Simulation summary

At the r²SCAN level, Pb6Cd4Se4TeS5 [Pm] shows an orientationally averaged effective hole mass (harmonic average) of 0.311 m_0.
According to r²SCAN+D3(BJ), C$_{2}$H$_{6}$Hg [P2$_{1}$/c] (remark: doubtful) has an orientationally averaged effective hole mass (harmonic average) of 1.936 m_0.
At the r²SCAN+D3(BJ) level, AgBC$_{4}$PN$_{3}$ [R3m] (+1.2% [11$\bar{2}$0] uniaxial strain) (remark: doubtful) shows an orientationally averaged effective hole mass (harmonic average) of 2.278 m_0.
At the r²SCAN+rVV10 level, Sr$_{2}$TeCl$_{2}$ [P$\bar{3}$m1] (remark: doubtful) shows an orientationally averaged effective hole mass (harmonic average) of 0.817 m_0.
According to PBEsol, ScBiGa$_{2}$O$_{6}$ [P$\bar{3}$] has an orientationally averaged effective hole mass (harmonic average) of 2.358 m_0.
According to vdW-DF2, In$_{4}$AlP$_{3}$SbAs [Cc] (P1 ordered phase, 100% dissimilar pairs) (remark: doubtful: the gap is so narrow that the bands may be inverted) has an orientationally averaged effective hole mass (harmonic average) of 0.056 m_0.
At the PBEsol level, Cd$_{3}$STe$_{2}$ [Imm2] shows an orientationally averaged effective hole mass (harmonic average) of 0.146 m_0, a modulus of rigidity (Hill average) of 14.97 GPa, a Hill-averaged Young's modulus of 40.60 GPa, a VRH Poisson's ratio of 0.356 and a longitudinal wave velocity of the polycrystalline aggregate of 3.449 km s⁻¹.
At the HLE16 level, MgTiIrGa [F$\bar{4}$3m] shows an orientationally averaged effective hole mass (harmonic average) of 0.831 m_0.